Computed values

scheelite GdAsO₄, using the GdTaO₄ cell parameters | r²SCAN (remark: doubtful) | hole conductivity effective mass (directional harmonic mean): 2.406 mₑ
Nb₂AlC MAX phase | GGA-PBEsol | volumetric mass density: 6.527 g cm⁻³ | average nearest-neighbor distance ⟨dNN⟩: 2.340 angstrom | cell length a: 3.089 angstrom | unit-cell edge length c: 13.84 angstrom | average distance from the Al site to its 12 nearest neighbors: 2.971 angstrom; vs experimental value: density 6.34 g/cm³ (polycrystal), a = 3.1, c = 13.8 Å (MAX phase)
PdAgGa₂ [P4/mmm, tetragonal] | r²SCAN (remark: doubtful: the k-mesh, or the interpolation on it, may be too coarse) | cell length a: 3.126 angstrom | unit-cell edge length c: 6.428 angstrom
MgMnF₆ [Fm3̄m, cubic], ↑↓↑↓ spin order | DFT-LDA | largest local spin magnetic moment μ_spin: 2.563 μ_B | relative total energy (ferromagnetic start = 0): -6.351 meV per Mn atom
Mg₆SnAl [P4/mmm, tetragonal], using the Mg₆GaAl cell parameters | GGA-PBEsol | DOS near EF (about ±0.2 eV): 0.413 states/eV per atom | polycrystalline shear modulus in the Voigt-Reuss-Hill approximation: 26.76 GPa | polycrystalline Young's modulus (Hill): 69.32 GPa | second-order elastic constant C11: 92.14 GPa | second-order elastic constant C12: 37.73 GPa | second-order elastic constant C13: 38.24 GPa
YMn₃Ga₉ [C2/m, monoclinic], -1.5% [001] uniaxial strain | r²SCAN (remark: doubtful) | volume: 16 Å³/atom
AgSnAs [C2, monoclinic] | SCAN (remark: doubtful: it includes the strain energy of another functional's geometry) | formation energy: 0.1 eV atom⁻¹
Sc₄Hf₂TlIn [P4/mmm, tetragonal], biaxially strained by +0.75% in the (001) plane | r2SCAN+SOC | DOS near EF (about ±0.4 eV): 0.945 states/eV per atom
CsNa₂NbSe₄ [I4̄2m, tetragonal] | PET-MAD-S 1.6+D3(BJ) (machine-learned potential) | bulk modulus K: 21 GPa
MgPtSi [Pnma] | TM | DOS near EF (about ±0.4 eV): 0.300 states/eV per atom
Nb₆AlGa [Amm2, orthorhombic] | SevenNet-0 (machine-learned potential) (remark: without LO-TO splitting) | highest-frequency Γ mode without LO–TO splitting: 274 1/cm
TaPt₅ [P6̄2m, hexagonal] | AM05 (remark: doubtful: it includes the strain energy of another functional's geometry) | formation energy: -0.5 eV atom⁻¹